Computed values

Crystal; Space group; Case; expt.; Method; Remark; Ionization energy [eV]
(110) zinc-blende aluminum arsenide surface; -; film thickness 10.0 Å; AlAs (F-43m): ionisation energy 6 eV; DFT (PBEsol); -; 5.34
(0001) rhombohedral bismuth surface; -; film thickness 3.9 Å; -; DFT (PBEsol); -; 4.69
Pb2SeTe; P4mm; (110) surface, 6.3 Å film; -; DFT (r2SCAN); -; 4.61
ZrSSe; P3m1; 2D sheet, 3-layer; -; HSE06@PBE; doubtful: the k-mesh, or the interpolation on it, may be too coarse; 6.08
Ga2SeS; P3m1; sheet, 2 layers; -; DFT (r2SCAN); -; 5.87
brizziite (sodium antimonate); -; (10-11)-oriented surface, film thickness 13.5 Å; -; DFT (r2SCAN); -; 6.65
GeS (germanium monosulfide); -; 2D sheet; -; rSCAN; doubtful: it relaxed to a cell whose proportions differ from the given one's by over 8%; 5.38
(110) MoHfN2O2 surface; C2/m; film thickness 7.5 Å; -; DFT (PBEsol); -; 6.72
(11-20) ordered In0.5Al0.5N surface; P3m1; film thickness 6.6 Å; -; DFT (PBE); -; 5.39
(100) MoCaS2Cl surface; I-4m2; film thickness 7.6 Å; -; DFT-LDA; -; 5.26
SnPS3; R-3; sheet, 2 layers; -; r²SCAN+rVV10; -; 5.89
(0001) GaBa3N3 surface; P6_3/m; film thickness 8.5 Å; -; vdW-DF-C09; -; 2.36
Al2BN3; -; 2D sheet; -; DFT (PBEsol); -; 5.41
AlVC2; P3m1; (11-20) surface, 6.8 Å film; -; DFT (PBE); -; 4.28
(11-20) SnSi2Ge3 surface; P3m1; H-capped slab of thickness 4.1 Å; -; DFT (PBEsol); -; 4.95
ordered W0.5Mo0.5Se2; C2/m; 2D sheet, 3-layer; -; DFT-LDA; -; 5.34
NaZnSb (sodium zinc antimonide); -; (100)-oriented film, ca. 9 Å thick; -; DFT-LDA; -; 3.71
litharge (lead monoxide); -; 2D sheet, 3-layer; -; DFT-LDA; -; 4.35
Al2NP; P3m1; (11-20) surface, 3.5 Å film; -; DFT (r2SCAN); -; 5.97
Ge3H; -; 2D sheet; -; DFT (PBEsol); -; 4.45
(001) pyrite-type ruthenium disulphide surface; Pa-3; film thickness 11.2 Å; -; DFT (PBEsol); -; 5.08
ScSbSeTe2; R3m; 2D sheet, 1 layer thick; -; DFT (PBE); doubtful; 4.39
WS3 (tungsten trisulphide); P4/ncc; 2D sheet, 2-layer; -; PBE+rVV10L; -; 5.83
GaS (gallium(II) sulfide); P-6m2; 2D sheet, 1 layer thick; GaS (P63/mmc): ionisation energy 6.5 eV; HSE06@PBE; -; 6.84
(11-20) SnGe2SeTe2 surface; P3m1; film thickness 8.4 Å; -; DFT (PBE); -; 4.77
(0001) rh-indium sesquioxide surface; -; film thickness 9.7 Å; In2O3 (Ia-3): ionisation energy 8.15 eV; DFT (PBE); -; 6.42
(010) GeSi4C surface; Cm; film thickness 3.6 Å; -; DFT (PBEsol); -; 5.05
(010) GeSi2N4 surface; P2_1/m; film thickness 4.4 Å; -; hybrid DFT (HSE06); -; 6.66
(11-20) O3-potassium chromium disulfide surface; -; film thickness 5.4 Å; -; DFT (r2SCAN); -; 3.55
(001) wolframite-type magnesium tungsten oxide surface; P2/c; film thickness 7.4 Å; -; HSE06@PBE; -; 8.12
LiGaTe2 (lithium gallium telluride); R3m; (11-20)-oriented surface, film thickness 8.7 Å; -; DFT (PBEsol); -; 5.30
(11-20) In5PAsSb3 surface; R3m; film thickness 4.5 Å; -; PBEsol+D3(BJ); -; 4.93